HSE06 (partly with r2SCAN force constants) + T-matrix and Boltzmann transport gives interstitial Pt in 4H-SiC [P63mc] (4H polytype, neutral, 1e20 defects/cm³, 300 K, relaxation-time approximation) (remark: the same calculation in r2SCAN missed its lab check; from a small supercell, whose images affect the defect strongly) a phonon frequency at 50% cumulative lattice thermal conductivity of 4.6 THz and a Λ_ph at 50% cumulative κ_ph of 83 nm.
PBEsol (partly with r2SCAN force constants) + T-matrix and Boltzmann transport gives the N interstitial (N(i)) in zinc-blende Ge0.5Si0.5 (modeled as ordered, q = +1 defects at 1E20/cm³, 300 K, single-mode relaxation-time approximation, no phonon scattering by electrons or holes) (remark: the same calculation in r2SCAN missed its lab check on dopants that give free carriers; rough, as its electronic state depends on the k-points; the real, disordered material conducts heat much less well; rough, as an atom is too loosely held to be harmonic; the force constants are rough) a phonon frequency at 50% cumulative lattice thermal conductivity of 1.8 THz and a Λ_ph at 50% cumulative κ_ph of 160 nm.